Formula & Theory & Result \\
\hline
ZIF built from Mg nodes and 2-CN linkers containing H in positions 4 and 5 & PBE-D3 & zero-frequency dielectric constant 2.72; density ρ 0.809 g cm⁻³; LCD 10.3 Å \\
ZIF(Zn) with Cl at ligand site 2 and F at sites 4 and 5 & PBE perturbation theory with r2SCAN-D4 force constants & zero-frequency dielectric constant 2.13 \\